Zn7MgSe8 [F-43m, no. 216], point defect Ar_{i}, chemically ordered alloy; DD-RSH-CAM; distance from the Ar atom to its nearest neighbour, Mg (charge 0) 2.48 Å